crystal	space group	case	experimental value	method	calculated VBM–CBM gap [eV]
TaAlN2	P3m1	-	-	HSEsol	0.00
Zr2CoNiSb2	I-42d	-	-	HISS	0.00
PtSnSe	-	(100)-oriented slab, about 9 Å thick, with silicon in place of the outermost tin	-	LDA	0.18
NaCl-type potassium bromide	-	-	band gap 7.4 eV (rock salt, mostly low-temperature values)	GW (G0W0 from r2SCAN)	6.95